r2SCAN gives rhombohedral Ba3(AsO4)2 in R-3m an energy of formation of -2.52 eV per atom. In experiments on it, the formation enthalpy is -3421.7 kJ/mol (298.15 K).

r2SCAN predicts that a configurationally random alloy of Gd0.5Sc0.5AlO3 in Pnma has an energy of formation of -3.54 eV per atom.

r2SCAN+U predicts that a configurationally random alloy of CaV0.25Ti0.75O3 in Pnma has an energy of formation of -3.32 eV per atom.

r2SCAN+U predicts that a configurationally random alloy of Ni0.083Cu0.917Nb2O6 in Pbcn has an energy of formation of -2.52 eV per atom.

r2SCAN+rVV10 gives monoclinic Ca2Zn2Bi3 intermetallic in C2/m an energy of formation of -0.54 eV per atom.

r2SCAN+rVV10 gives YIn4Br7 in C2/m an energy of formation of -1.16 eV per atom.

r2SCAN+rVV10 gives cubic ordered InAs0.875P0.125 in F-43m an energy of formation of -0.36 eV per atom.

r2SCAN predicts that a configurationally random alloy of Mo0.733V0.267B in Cmcm has an energy of formation of -0.63 eV per atom.